Simulation summary

[r2SCAN+rVV10] (0001)-oriented β-Si₃N₄ with surface concentrations of 6.0 × 10¹⁴ NH₂/cm² and 6.0 × 10¹⁴ NH/cm², N atom (in C8H21N3Ta; bonded to 2 H and Ta) of the adsorbed product of the step N-Ta(NtBu)(NEt2)2* + NH3 → N-Ta(NtBu)(NH2)(NEt2)* + HNEt2 (earlier: Ta(NtBu)(NEt2)3 binds at N-H and loses NEt2 as HNEt2), areal coverage of 0.67 per square nanometer (remark: the product may have lower forms): bonded N–H distance = 1.01 Å, bonded N–Ta distance = 1.99 Å, vertical distance above the highest heavy atom of the adsorbate-free surface = 3.0 Å